First-principles data

Within DD-RSH-CAM+SOC, Bi substituting for P in MgGeP2 (I-42d) (1 in 20) is found to have a computed largest eigenvalue gap in the neighborhood of the Fermi level of 1.842 eV and a computed occupied-unoccupied gap of 1.842 eV. Experimentally, undoped MgGeP2 (sphalerite, F-43m) has a band gap of 2.0 eV.
Within PBEsol, a (110)-cut slab of PdCu<sub>4</sub>Zn<sub>5</sub> (about 8 Å thick, with Mg for the outermost Zn) is found to have a mean NN distance of 2.523 Å, a thickness between the outermost atoms of 7.492 Å and a nearest-neighbor distance between a substituted site and the rest of the film of 2.657 Å.
Within LDA, a 2D sheet of In<sub>4</sub>AlGa<sub>3</sub>S<sub>6</sub>Se<sub>2</sub> (remark: doubtful: it includes the strain energy of another functional's geometry) is found to have a mixing energy relative to isostructural In<sub>2</sub>Ga<sub>2</sub>S<sub>3</sub>Se and In<sub>2</sub>Al<sub>2</sub>S<sub>3</sub>Se sheets of -3.047 meV per atom.
In<sub>4</sub>Al<sub>3</sub>P<sub>2</sub>As<sub>5</sub> (Cm) was studied in PBEsol, where its computed largest eigenvalue gap in the neighborhood of the Fermi level equals 0.432 eV and its computed occupied-unoccupied gap equals 0.432 eV.